* Li2TaNbO6 (R-3): PBE bulk elastic modulus 143 GPa
* KCl, slab model of the (110) surface, about 8 Å thick, with rubidium in place of the outermost potassium: r2SCAN electron affinity (EA) 0.6 eV